Simulation summary

| compound | symmetry | functional | calculated min. direct gap (G0W0, incl. SOC) [eV] | calculated ΔEg (direct minus fundamental, SOC-corrected G0W0) [eV] |
|---|---|---|---|---|
| SnGa6O10F2 | C2/m | G0W0@r2SCAN (with r2SCAN's spin-orbit coupling added) | 4.74 | 0.21 |
| HgMgBa2P2F2 | P-4m2 | G0W0@r2SCAN (with r2SCAN's spin-orbit coupling added) | 1.97 | 0.00 |